Ba2Cu4Sb3As [P-4m2]
functional: r2SCAN meta-GGA
stiffness coefficient c11: 98.7 GPa
stiffness coefficient c12: 50.6 GPa
stiffness coefficient c13: 47.2 GPa
stiffness coefficient c33: 103 GPa
stiffness coefficient c44: 35.2 GPa
stiffness coefficient c66: 31.4 GPa

monoclinic NbVCo2Ge2 [Pm]
functional: r2SCAN meta-GGA
stiffness coefficient c46: -0.4 GPa